Simulation summary

When VOF (Pmn2₁) is calculated with classical Monte Carlo in a field (on HSE06's couplings and r²SCAN+U's moments), the peak magnitude of ΔS_M per unit volume for μ₀ΔH = 5 T is 52 mJ/(cm³ K) and the maximum magnetic entropy change for a field change of 5 T is 12.1 J/(kg K).
When Zn2V4O9 (P-1) is calculated with classical Monte Carlo in a field (on HSE06's couplings and r²SCAN+U's moments), the peak magnitude of ΔS_M per unit volume for μ₀ΔH = 5 T is 42 mJ/(cm³ K) and the maximum magnetic entropy change for a field change of 5 T is 7.9 J/(kg K).